Simulation summary

GW (G₀W₀@PBEsol) predicts that ordered Cs1.5RbLi0.5Sb (#166) has a theoretical band gap of 1.53 eV. optB86b-vdW+U gives Pb2CuO2F2 (#139) a theoretical band gap of 0.00 eV. LDA predicts that NaInSe2 (#187) (at the lattice parameters of NaTlSe2) has a theoretical band gap of 0.00 eV. WC predicts that Fe3Ge (Fm-3m) (-1.2% uniaxial strain along [111]) has a theoretical band gap of 0.00 eV. QSGW predicts that SrO (#194) (P63/mmc starting geometry) has a theoretical band gap of 5.60 eV. In experiments on SrO (phase not stated), the band gap is 5.7 eV (indirect, approximate). HSE06 gives SrTiPt2Al (#119) a theoretical band gap of 0.00 eV. HSE12s gives CuGePTe (#160) a theoretical band gap of 0.00 eV. SCAN gives Na2HgSiS4 (#121) a theoretical band gap of 1.56 eV. HSE06 predicts that CdAl2SeTe3 (#1) (+3% uniaxial deformation along [010]) has a theoretical band gap of 2.38 eV. PBEsol+D3 predicts that MgCd3Hg2S6 (#156) (+0.8% uniaxial deformation along [11-20]) has a theoretical band gap of 0.34 eV. QSGW gives SiSe2 (#72) (at p = 4 GPa) a theoretical band gap of 2.87 eV. Experimentally, SiSe2 (phase not stated) at ambient pressure has a band gap of 2.4 eV. PBEsol predicts that GaAlBP3 (P3m1) (+0.75% biaxial strain in the (0001) plane) has a theoretical band gap of 0.87 eV. PBEsol predicts that B19 MoIr (#51) (-2% (001) biaxial strain) has a theoretical band gap of 0.00 eV. Experiment gives unstrained MoIr (Pmma) a band gap of 0 eV (a metal, no gap). HSE06 predicts that NaGaO2 (#166) (+1% (0001) biaxial strain) has a theoretical band gap of 4.87 eV. HSE06 predicts that KLiO (Cmce) (+0.75% shear strain between [100] and [010]) has a theoretical band gap of 4.12 eV. MN12-SX gives BaPbF6 (#148) a theoretical band gap of 5.47 eV. r²SCANh predicts that K5H4Br (#71) (at the lattice parameters of K5H4Cl) has a theoretical band gap of 4.69 eV. HSE06 predicts that ordered In0.5Al0.5Sn (#123) has a theoretical band gap of 0.00 eV. GLLB-SC predicts that CaMg2P2 (#164) (-1.2% uniaxial deformation along [0001]) has a theoretical band gap of 2.77 eV. r²SCAN+D3(BJ) predicts that CsPS3 (#71) has a theoretical band gap of 2.28 eV. PBEsol predicts that La3AuS6 (P-1) (-3.6% biaxial strain in the (001) plane) has a theoretical band gap of 0.62 eV. PBEsol predicts that MnCo2Sn3 (#65) has a theoretical band gap of 0.00 eV. HISS predicts that Mg3PbSe4 (I-42m) has a theoretical band gap of 2.34 eV. rev-vdW-DF2 gives Hf2ZrInC (#123) a theoretical band gap of 0.00 eV.